PBEsol run on O diffusion along the coincidence interface of Ir(111) with TiN(001), periodic interface cell with 16:11 surface cells, 4.3° between the lattices, TiN strain 3.6% × 0.3% (remark: the same calculation in r2SCAN missed its lab check; an idealized interface) finished: segregation energy referenced to the solute's lowest-energy site in bulk Ir (negative values favor segregation) = -2.69 eV
optB88-vdW//rev-vdW-DF2 run on SiCl₃CH₃(ads) → SiCl₂CH₃(ads) + Cl(ads) on CoSi₂(110) with mixed Co/Si termination (remark: the same calculation in rev-vdW-DF2 missed its lab check) finished: Ea from the adsorbed reactant = 0.67 eV, transition-state level on the energy profile, with the gas-phase reactant as zero = 0.08 eV
r2SCAN run on quartz (silica) (No. 154), vacancy–Mg complex (V_O–Mg_Si), total magnetic moment 1 μB for q = -1 and 0 μB for q = -2, metastable configuration at q = -2 (remark: such values missed their lab check) finished: lattice relaxation energy in charge state -1, starting from the relaxed structure of charge state -2 = 1.57 eV, Huang–Rhys factor S for relaxation in charge state -1 from the geometry of charge state -2 = 40, effective harmonic phonon energy of the q = -1 potential energy curve in the -1/-2 configuration coordinate diagram = 33 meV, lattice relaxation energy in charge state -2, starting from the relaxed structure of charge state -1 = 1.82 eV, Huang–Rhys factor S for relaxation in charge state -2 from the geometry of charge state -1 = 36, effective harmonic phonon energy of the q = -2 potential energy curve in the -1/-2 configuration coordinate diagram = 44 meV
r²SCAN+rVV10 run on initially clean Ir(100) after adsorption of 0.9 S atoms per nm², 1.18 nm² surface cell (remark: this method missed its lab check on level shifts) finished: surface work function = 5.64 eV, work function change relative to the unmodified surface = -0.09 eV
r²SCAN on r²SCAN+rVV10 geometries run on a-La₂Hf₂O₇, reaction Hf-O + NH3 → Hf-NH2 + H-O of one molecule with one Hf-O bond, one typical bond, r(Hf–O) = 2.02 Å, CN(attacked Hf) = 6 O, CN(leaving O) = 2 Hf + 1 La, θ at O = 104°, 138° relative to the bond (remark: barely checked against measurements; a learned potential made the glass; other bonds change too; probably about 0.2 eV too low, to judge by coupled cluster on molecules; the search is unsure in glasses with a metal; the attacked bond doesn't fully break) finished: ETS (vs. free gas + empty glass) = 2.53 eV
LAK on r²SCAN geometries run on amorphous indium gallium zinc oxide with an atomic ratio of In:Ga:Zn = 2:1:3, In atom (bonded to 5 O; 2.58 Å from the defect) at an O vacancy (charge +2; the missing O was bonded to 2 In and 2 Zn; nearest metals Zn at 1.8 Å, In at 2.6 Å, Zn at 2.6 Å, In at 2.7 Å and In at 3.4 Å) (remark: such values missed their lab check, which had only other elements; a learned potential made the glass; includes a lasting rearrangement of the glass) finished: ¹¹⁵In quadrupolar coupling constant C_Q = 276 MHz
r²SCAN+rVV10 run on tetragonal (P42/nmc) Hf0.5Zr0.5O2 with K on 6.25% of the cation sites and compensating vacancies on 4.69% of the O sites, stress-free, one quasi-random Hf15Zr15K2O61 cell (remark: this method missed its lab check; a more distorted form of the stress-free polar phase is lower; the tetragonal cell is distorted, and is tetragonal only on average) finished: energy relative to the polar orthorhombic Pca2_1 phase = -53.6 meV per formula unit
r²SCAN+rVV10//rev-vdW-DF2 run on reaction ZrCp2* + H* → Zr(Cp)* + CpH* on Al-terminated D023-ZrAl3(110) (remark: this method puts whole depositions too far uphill) finished: energy of reaction with all species adsorbed separately = -0.14 eV
ωB97X-D3(BJ) run on protolytic elimination of C₂H₆ from Ga(C₂H₅)₃ + CH₃CH₂OH to form Ga(CH₃CH₂O)(C₂H₅)₂ in the gas phase finished: length of the first reactant's gallium–carbon bond undergoing reaction = 1.98 Å, Mayer bond order (MBO) of the reactive Ga–C bond in the first reactant = 1.01, Hirshfeld stockholder charge of the first reactant's gallium atom = 0.50 e, H–O bond length (reacting bond, second reactant) = 0.96 Å, Mayer's bond order for the reacting hydrogen-oxygen bond in the second-listed reactant = 0.98
RPBE ΔSCF on r²SCAN+rVV10 geometries run on Ta(110) (clean surface), C atom (in C8H13Pt; bonded to 3 C) of reacted Pt(MeCp)Me3 (split into C8H13Pt (on Ta) and CH3 (on Ta)), coverage = 0.81/nm2 (remark: its lab check passed, but had no case like this; other products may be lower) finished: C 1s core-level binding energy (CLBE, Fermi-level reference, aligned to one measured peak) = 284.11 eV
DD-RSH-CAM run on Dy2O3 (Ia-3), interstitial F (remark: a lower state may be missing; a charge may not be stable; the carriers may be the host's own; the host's gap may be too wide; this method missed its lab check; 4f levels left out) finished: trap level Et − Ev (1+/0) = 1.49 eV, trap depth Ec − Et (1+/0) = 5.24 eV
PBEsol ΔSCF on r²SCAN geometries run on alpha-Al2O3 (R-3c), La on Al's site next to a vacancy of O, charge +2, atom: O with 5 Al at 1.90 to 2.21 Å, 2.0 Å from the defect (remark: such values missed their lab check) finished: O 1s core-electron binding energy shift (ΔCEBE) relative to the pristine lattice = 1.19 eV
r²SCAN+rVV10 run on polar orthorhombic (Pca21) ZrO2 with Sn on 6.25% of the cation sites, clamped to the polar phase's (001) plane at +2% biaxial strain, in its own lowest orientation, one quasi-random Zr30Sn2O64 cell (remark: not checked against measurements) finished: pseudocubic short-axis length = 5.005 Å, bpc (apc ≤ bpc ≤ cpc) = 5.158 Å, length of the longest pseudocubic cell edge = 5.381 Å
harmonic transition-state theory on RPBE//rev-vdW-DF2 run on reaction Pt(CH3)3(Cp)* → Pt(CH3)2(Cp)* + CH3* on Si-terminated PtSi(011) (axes b < a < c) precovered with 5.7 I per nm², surface cell area 1.58 nm² (remark: the surface itself rearranges; may be too fast, as any rise to the separated fragments isn't counted) finished: common logarithm of the reaction probability per surface collision from the gas phase at 300 °C, layer blocking not included = -27.5
RPBE//r²SCAN+rVV10 run on amorphous ZrF₄, reaction ZrH* + F* + H2(g) → ZrH2* + HF(g) at a top Zr atom (originally bonded to 6 F), 1.39 nm² surface cell (remark: not checked against measurements; one site of one small amorphous model) finished: energy change on ligand uptake = 2.36 eV
HSE06 run on interstitial hydrogen near the SiO₂-on-Si₀.₇₅Ge₀.₂₅(110) interface, Si₀.₇₅Ge₀.₂₅ strained to Si, within amorphous SiO₂, 1.3 Å off interface 1, attached to 1 O in charge state q = +1, to 1 Si in charge state q = -1 (remark: one site in one model; a metastable level; its rebonding leaves an atom further out short of a bond; this method missed its lab check; includes rebonding) finished: total mass-weighted displacement, +1/0 = 7.4 amu^½ Å
HSE06 run on N on O's site near the interface of amorphous SiO2 on amorphous InGaZnO4, 0.8 Å into the amorphous InGaZnO4 from interface 1, at a site bonded to 1 Ga + 1 In + 1 Si (remark: one site in one model; a metastable level; the glass itself may hold the carrier; this method missed its lab check) finished: vertical transition level relative to the a-InGaZnO₄ valence band maximum, q = 0 → -1 = 3.47 eV, Franck-Condon relaxation energy in charge state -1 after the vertical transition from 0 = 1.29 eV, vertical transition level relative to the a-InGaZnO₄ valence band maximum, q = -1 → 0 = 0.90 eV, Franck-Condon relaxation energy in charge state 0 after the vertical transition from -1 = 1.28 eV, total mass-weighted displacement, 0/-1 = 4.1 amu^½ Å
r²SCAN ΔSCF on r²SCAN+rVV10 geometries run on aminated monoclinic HfO₂(001) (bridging NH₂: 3.8 nm⁻², bridging OH: 3.8 nm⁻²), surface N atom (bonded to 2 H, and to W of the adsorbate; 3.4 Å above the adsorbate-free surface's top heavy atom) beside reacted WF6 (split into F5H2NW (with NH2 from the slab, on Hf and O) and F (on Hf)), coverage = 0.95/nm2 (remark: its lab check passed, but had no case like this; the surface is metastable, as it has a lower form; other products may be lower; less sure, as electrons probably drifted into a level that the hole pulls down) finished: EB(N 1s) (adsorbate-free surface E_vac = 0, calibrated to one experimental line) = 403.05 eV
DD-PBE0 on HSE06 geometries run on wurtzite gallium nitride, Li–As complex (Li_Ga–As_N), charge +1, spin 1/2, about C1 symmetry, nucleus: Ga with 4 N at 1.90 to 1.97 Å, 3.22 Å from the atom with the most spin (remark: a lower, rearranged state exists) finished: e²qQ/h for ⁶⁹Ga = -14.3 MHz, Voronoi spin population of the atom = -0.002 electrons
PBE0-D3(BJ)//ωB97X-D3(BJ) (ωB97X-V for some structures) run on reactant complex of the gas-phase ligand exchange Mo(N(CH3)2)4 + Al(CH3)3 → Mo(N(CH3)2)3(CH3) + Al(N(CH3)2)(CH3)2, total electron spin 0 (remark: not checked against measurements; spin-contaminated) finished: ΔH_298 with respect to the isolated reactants = -90.4 kJ mol⁻¹
BEEF-vdW on rev-vdW-DF2 geometries run on bare β-Ga2O3(010), ordered monolayer of the thiol C4H10S (R-SH → RS* + H*, R = butyl, H* on a surface anion), 4.37 molecules per nm², 3 per cell (remark: this kind of calculation missed its lab check; such changes were mostly too negative) finished: work function change upon coating (vacuum level shift, no band bending) = -1.40 eV
HSE06 ΔSCF run on HfO₂/SiO₂ (IL)/Si(001), added O atom (bonded to 2 Si at 1.62 Å with an angle of 124°; 1.1 Å into the amorphous SiO2 from the Si/SiO2 interface at the channel's upper face) at interstitial O (charge 0; 1.1 Å into the amorphous SiO2 from the Si/SiO2 interface at the channel's upper face) in a stack (remark: atoms' shifts narrowly missed their lab check; one small model of the interface; atoms move off their sites) finished: shift in the oxygen 1s binding energy from its average in the interior of the amorphous SiO₂ on the channel's upper face in the structure without the defect = -0.50 eV
RPBE//rev-vdW-DF2 run on Ru(chd)(CO)3 adsorbed on Ru(10-15) precovered with 5.9 CO per nm², 1.69 nm² cell, chd: 1,3-cyclohexadiene (remark: the same calculation in rev-vdW-DF2 missed its lab check on clean surfaces; an adsorbed state may be short-lived; it may split as it lands; it binds differently on the clean surface) finished: adsorption energy penalty vs. the clean surface (positive = weaker binding) = 1.40 eV
r2SCAN run on amorphous In-Zn-O with In:Zn = 1:2, O atom (bonded to 2 In and 2 Zn; 3.94 Å from the defect) at interstitial H (charge -1; as H on metal; nearest metals Zn at 1.7 Å, In at 2.0 Å, Zn at 2.7 Å, In at 2.8 Å and Zn at 2.9 Å) (remark: such values missed their lab check; a learned potential made the glass; usually not the lowest form at this charge; includes a lasting rearrangement of the glass) finished: ¹⁷O C_Q = -2.31 MHz, electric field gradient asymmetry parameter = 0.43